Calculated properties

Q: What does BEEF-vdW give for neutral La on the Ag site in La₂RhAgBi₄ (P-4m2) (32 atoms per supercell)?
A: The density of states within about 0.4 eV of the Fermi level is 0.628 states/eV per atom.

Task: estimate the r²SCAN result for a B atom occupying a C lattice site in V₄AlC₂P (P-6m2) (1 out of 8).
Answer: density of states within about 0.4 eV of the Fermi level 0.458 states/eV per atom

Q: What does HSE12 give for Mg₆La₂Si₃ (P31m)?
A: The density of states within about 0.4 eV of the Fermi level is 0.130 states/eV per atom.

Q: What does PBEsol give for In₂GaP₃ (C2/m)?
A: The density of states within about 0.4 eV of the Fermi level is 0.474 states/eV per atom.

Task: estimate the HSE06 result for a K atom occupying a La lattice site (next to 1 Ca, 3 La and 12 Pt) in CaLa₃Pt₈ (Cm) (1 out of 9).
Answer: density of states within about 0.4 eV of the Fermi level 0.462 states/eV per atom

Task: estimate the r²SCAN result for a Se atom occupying a N lattice site (next to 4 Hf, 1 Nb and 1 Zr) in HfZr₃NbN₅ (I4mm) (1 out of 25).
Answer: density of states within about 0.4 eV of the Fermi level 0.328 states/eV per atom

Task: estimate the r²SCAN result for a neutral Ta-site vacancy (13-fold site) in a sheet of Ta₂Se (54 atoms per supercell).
Answer: density of states within about 0.4 eV of the Fermi level 0.501 states/eV per atom

Task: estimate the rVV10 result for Ir substituting for Rh (5-fold site) in HfRh6Si4 (P-6m2) (1 in 18).
Answer: density of states within about 0.4 eV of the Fermi level 0.412 states/eV per atom